DFT results

formula & case & method & contact hyperfine coupling to the lithium-7 nucleus [MHz] & dipolar HFCC A_dip of ⁷Li (A∥ = A_iso + 2A_dip) [MHz] & e²qQ/h for ⁷Li [MHz] & electric field gradient asymmetry parameter & net spin within the atom's Voronoi cell [electrons] \\
\hline
2H-aluminium nitride & complex of substitutional lithium on the aluminum site and a missing nitrogen atom, charge -2, spin 1/2, about Cs symmetry, nucleus: Li with 3 N at 1.98 to 2.02 Å, part of the defect, 3.14 Å from the atom with the most spin & DFT-HSE06 & -0.87 & 0.63 & -0.27 & 0.17 & 0.019 \\